Computed values

Calculations on a substitutional As impurity at the Si site complexed with a substitutional P impurity at the Si site in quartz (SiO2) in P3_221 (charge -1, spin 1/2, about C1 symmetry, nucleus: O with 1 P at 1.45 Å, 2.76 Å from the atom with the most spin) with HSE06 (remark: this charge is never the stable one) yield a ¹⁷O HFC principal value A_ii (lowest in magnitude) of -47.4 MHz, a ¹⁷O principal hyperfine coupling constant (middle by magnitude) of -47.5 MHz, a largest-magnitude principal value of the ¹⁷O hyperfine tensor of -56.4 MHz and a core spin-polarisation contribution to A_iso(¹⁷O) of 1.45 MHz.

Calculations on a substitutional F impurity at the O site in monoclinic HfO2 (charge 0, spin 1/2, on the O site with 3 Hf at a mean 2.08 Å, about C1 symmetry, nucleus: O with 4 Hf at 2.12 to 2.28 Å, 2.13 Å from the atom with the most spin) with HSE06 yield a ¹⁷O HFC principal value A_ii (lowest in magnitude) of 2.35 MHz, a ¹⁷O principal hyperfine coupling constant (middle by magnitude) of 3.64 MHz, a largest-magnitude principal value of the ¹⁷O hyperfine tensor of -18.4 MHz and a core spin-polarisation contribution to A_iso(¹⁷O) of 4.17 MHz.